According to r²SCAN, interstitial N in β-Si3N4 (space group P63/m) (net spin 0 μB at charge +1 and 1 μB at charge 0) (remark: such values missed their lab check) has an E_rel (q = +1, from the q = 0 geometry) of 0.86 eV, a Huang-Rhys parameter for charge state +1, from the relaxed geometry of charge state 0 of 18, an effective phonon energy ħΩ in charge state +1, along the +1/0 configuration coordinate of 40 meV, an E_rel (q = 0, from the q = +1 geometry) of 1.02 eV, a Huang-Rhys parameter for charge state 0, from the relaxed geometry of charge state +1 of 17 and an effective phonon energy ħΩ in charge state 0, along the +1/0 configuration coordinate of 53 meV.